DFT results

elementary step CH3C(CH2)CH3* + * → CH3C(CH2)CH2* + H* on Mo(321) / harmonic transition-state theory on RPBE//rev-vdW-DF2 / log10 kf(200 °C) in s⁻¹: 9.0 / log10 kf(300 °C) in s⁻¹: 9.6 / log10 kf(400 °C) in s⁻¹: 10.0 / log10(k_rev/s⁻¹) at 300 °C, per site at unit coverages: 2.2 / log10 of the reaction probability per incident gas molecule at 300 °C: -0.7